| formula | space group | case | theory | result |
|---|---|---|---|---|
| Sc4HfN5(010) surface | Immm | 8.9 Å film | PET-OMAD-S (machine-learned potential) | E_surf 1.44 J/m^2 |
| Ca2Ir4InGe3 | C222 | Pt on the Ir site (site 1 of 3), 1 in 12 | TASK | DOS near E_F (about ±0.4 eV) 0.378 states/eV per atom |